Simulation summary

intermetallic La12Ni5Bi (Immm, No. 71) by DFT (r2SCAN) -> electrons per atom (filled shells, La 5d) 2.3, band centre from the Fermi level (filled shells, La 5d) -1.54 eV, electrons per atom (filled shells, La 4f) 0.2, band centre from the Fermi level (filled shells, La 4f) -1.42 eV, electrons per atom (filled shells, Ni 3d) 8.8, band centre from the Fermi level (filled shells, Ni 3d) -2.16 eV
vanadium palladium arsenide (VPd5As) (P4/mmm, No. 123) by DFT (r2SCAN) -> nearest neighbours (Pd–As) 2.50 Å, nearest neighbours (Pd–Pd) 2.77 Å, nearest neighbours (V–Pd) 2.77 Å